Simulation summary

Compound & Space group & Case & Method & Remark & Result \\
\hline
PdPt$_4$ & I4/m & - & r2SCAN & the magnetic order is undecided & magnetic moment 0.2 μ_B/atom \\
BeFe$_2$Si & I4/mmm & (102) slab & r2SCAN & - & work function Φ 4.5 eV \\
AlGa$_3$O$_6$ & P$\bar{1}$ & - & r2SCAN & - & ion-clamped dielectric constant (r²SCAN) 3.55 \\
CuAu-I AlAs$_2$In & - & substitutional Ge impurity at the As site & the study of a defect (r2SCAN+rVV10, against HSE06's band edges, with one trapped carrier's self-interaction removed) & - & mid-gap defect formation energy in the most favourable chemical-potential limit 0.74 eV \\
NbTe$_4$Zr & C2/m & - & vdW-DF3-opt2 & - & atomic volume 28 Å³/atom \\
trigonal Na$_4$O$_{12}$Ti$_5$ & - & - & r2SCAN+rVV10 & - & theoretical band gap 3.1 eV \\
Fe$_2$Rh$_5$Si & Pbam & (031) slab & r2SCAN & - & surface energy γ 2.3 J/m^2 \\
HfRh$_6$Y$_5$ & Immm & - & r2SCAN & - & B$_0$ 125 GPa \\